Computed values

half-Heusler ZrNiBi, Cu_{Ni} center, 1 in 8
functional: BEEF-vdW
substitution energy E_sub: 1.28 eV